DFT results

Crystal	Space group	System	Theory	Calculated band gap [eV]
L12 FeNi₃	-	-4.5% biaxial strain in the (001) plane, other dimensions held	r2SCAN	0.0
zinc chloride (ZnCl₂)	-	2D slab, -1% biaxial strain in its plane	r2SCAN+D3(BJ)	5.3
ordered Hf₀.₂₅Zr₀.₂₅Ti₀.₅Si₀.₅Ge₀.₅	Pm, no. 6	-	PBEsol	0.0
Ge3HfSn2O9	P4mm	on the lattice of Ge3HfTi2O9	HSE06	2.6
Cs₆S₆SnZn	Cm, no. 8	-	PBE0@PBE	3.8
Bi₂MnSe₂Te₂	R3m, no. 160	-	PBE	0.5
β-yttrium disilicate	C2/m, no. 12	+1.5% uniaxial strain along [010]	PBEsol	4.8
ordered Sn₀.₂Ge₀.₈Se	Cm, no. 8	-2% biaxial strain in the (001) plane	AM05	0.0
ordered Sr₀.₅Ca₀.₅Zr₀.₅Ti₀.₅O₃	P4₂/m, no. 84	-	WC	2.7
Ga5AlAs6	Cm	-0.75% biaxial strain in the (001) plane	HSE06@PBE	1.1
Na6PBi	P-6m2	-	PW91	0.0
CaHgGeSe3	P-6	-	WC	0.7